Computed values

Mo2V2S5Se3 (P1) by PBEsol+DMFT -> maximum long-time d-shell magnetic moment in the paramagnetic phase 0.319 μB, largest unscreened (instantaneous) d-shell local moment 1.810 μB
Ti8FeCoRh2 (I4/mmm) by SOGGA11 -> formation enthalpy -0.4 eV atom⁻¹
PdCu2Si (Fmmm) by hybrid DFT (HSE06) -> calculated bandgap energy 0.0 eV
Au4Ag3Bi (Pmma), neutral Au-on-Ag antisite (site 3 of 3), 32-atom cell, from the pure elements by DFT (r2SCAN) (remark: doubtful: the cell, or its vacuum, may be too small for this result) -> E_f 0.0 eV
Ca1 Cs2 F4(001) slab (No. 139), 7.4 Å film by DFT (LDA) -> ionization potential 6.0 eV
Tl2TiFCl4 (P4/mmm), Br substituting for Cl, 1 in 16 by DFT-PBEsol -> density of states within about 0.4 eV of the Fermi energy 0.381 states/eV per atom, spin polarisation in the vicinity of the Fermi level 97.81 %, total magnetic moment per cell 4 μB, largest single-site spin moment (m_max) 0.734 μB
Ba2 O9 Pb1 Sr1 Zr2 (No. 164) by DFT-PBEsol -> volume 15 Å^3/atom
Cu2 Zn1 Zr1 (No. 225), neutral V(Cu), 32-atom cell, from the pure elements by DFT-PBEsol -> E_f 0.9 eV
Pt3Ag2, (0001) film, about 12 Å thick, with Ni for the outermost Pt by PBEsol+SOC -> magnetic moment 0.2 μ_B/atom
Bi1 K1 Se1 Te1 (No. 160), Sb(Se), 1 in 7 by DFT (r2SCAN) -> total magnetic moment per cell 0.999 μB, largest single-site spin moment (m_max) 0.308 μB
ordered In0.75Ga0.25Se (No. 6), sheet, 1 layer by r²SCAN+D3(BJ) (remark: doubtful) -> mh* (harmonic average over directions) 5.512 m_e
Co1 Ta1(010) slab (No. 63), 8.3 Å film by r²SCAN+rVV10 -> work function 3.9 eV
Cs1 F1 O7 P2 Si1 (No. 4), Ge(P) (site 2 of 2), 1 in 8 by hybrid DFT (HSE06) -> ΔE_sub 5.2 eV
stannite copper zinc germanium sulfide, Ga(Cu), 1 in 10 by DFT-PBEsol -> ΔE_sub 1.2 eV
Ti2W2AlC3 (P63mc) by TPSS -> density of states within about 0.4 eV of the Fermi energy 0.290 states/eV per atom
Ba9 Ga4(110) slab (No. 87), 9.4 Å film by hybrid DFT (HSE06) -> calculated bandgap energy 0.0 eV
Cu (Fm-3m) by hybrid DFT (HSE06) -> density of states within about 0.4 eV of the Fermi energy 0.256 states/eV per atom
As2 Ba1 Hf1 (No. 194), neutral V(Ba), 32-atom cell, from the pure elements by WC (remark: doubtful: it includes the strain energy of another functional's geometry) -> E_f 3.8 eV
As4 Mg2 Si1 Sn1 (No. 82) by DFT (LDA) -> electron effective mass m* 0.10 m_e
Al1 Au1 S2(110) slab (No. 13), 6.3 Å film by hybrid DFT (HSE06) -> calculated bandgap energy 3.5 eV
Ni1 Rh7 (No. 225), neutral V(Rh) (next to 2 Ni and 10 Rh), 32-atom cell by AM05 (remark: doubtful) -> total magnetic moment per cell 6.439 μB
Mg5 N8 Ta3 (No. 166), neutral V(Mg) (site 1 of 3), 32-atom cell by DFT (r2SCAN) -> density of states within about 0.4 eV of the Fermi energy 0.014 states/eV per atom
ScNbP (Pnma), (010) surface, 5.3 Å film by DFT (r2SCAN) -> density of states within about 0.2 eV of the Fermi energy 0.657 states/eV per atom
Mo2 Rh1 Ti2(110) slab (No. 139), 6.6 Å film by BEEF-vdW (remark: doubtful: it includes the strain energy of another functional's geometry) -> surface energy γ 2.5 J m⁻²